Calculations on a titanium atom occupying a hafnium lattice site complexed with a zirconium atom occupying a hafnium lattice site in baddeleyite-type HfO<sub>2</sub> (charge -2, spin 1, about C1 symmetry, nucleus: O with 1 Zr at 1.96 Å, 1 Hf at 2.05 Å and 1 Ti at 2.14 Å, 2.14 Å from the atom with the most spin) with r2SCAN on HSE06 geometries (remark: in a test radical the isotropic part was over 25% off the all-electron value) yield an isotropic ¹⁷O hyperfine coupling a of 1.32 MHz and an axial ¹⁷O hyperfine coupling b (A∥ = a + 2b) of 0.23 MHz. With HSE06, we obtain for a germanium atom occupying an aluminum lattice site complexed with a zinc atom occupying an aluminum lattice site in α-Al<sub>2</sub>O<sub>3</sub> (charge +1, spin 1/2, about C1 symmetry, nucleus: O with 3 Al at 1.87 to 1.94 Å and 1 Zn at 2.08 Å, 2.58 Å from the atom with the most spin) an isotropic ¹⁷O hyperfine coupling a of -28.7 MHz, an axial ¹⁷O hyperfine coupling b (A∥ = a + 2b) of -35.6 MHz, a quadrupole coupling eQVzz/h of ¹⁷O of -3.87 MHz, a field-gradient asymmetry η of 0.82, a net spin on the atom (in its Voronoi cell) of 0.211 electrons and a net s spin on the atom (in its PAW sphere) of 0.005 electrons.